First-principles data

We ran hybrid DFT (HSE06) on Cd2Zn3Se5 in I-4m2 and found that its calculated minimum direct band gap is 1.843 eV.

We ran r2SCAN+D3(BJ)-ATM on Li2MgTiO4 in I-4m2 and found that its calculated minimum direct band gap is 2.349 eV.

We ran DFT (r2SCAN) on HgAg2GeS3Te in Cm and found that its calculated minimum direct band gap is 0.316 eV.

When AgRbC2 in P4/mmm is calculated with HISS, the calculated minimum direct band gap is 4.196 eV.

When an ultrathin sheet of ordered ReS0.5Te1.5 in P-1 (2 layers) is calculated with rVV10, the calculated minimum direct band gap is 0.988 eV.

When a (110)-oriented surface of SnAg2Te3 in Cmc21 (13.5 Å film) is calculated with hybrid DFT (HSE06), the calculated minimum direct band gap is 1.210 eV.

When a (11-20)-oriented surface of Cd2Mg2S3Te in P3m1 (6.3 Å film) is calculated with sX-LDA, the calculated minimum direct band gap is 2.387 eV.

When BaHfWN4 in P21/m is calculated with DFT (r2SCAN), the calculated minimum direct band gap is 2.359 eV.